## bare Cu(111), inhibitor layer of 2,2,6,6-tetramethyl-3,5-heptanedione (enol) (bound by Hthd → C11H19O2* + ½ H2), 1.48 nm² cell, 0.7 molecules per nm²
r2SCAN+rVV10 results
mean interatomic distance of the O-Cu bonds to the surface: 2.15 Å
Bader charge of the largest adsorbed moiety of a molecule, averaged over the molecules: -0.78 e
Δμ per cell vs. the uninhibited surface (positive for positive end outward): 0.94 e Å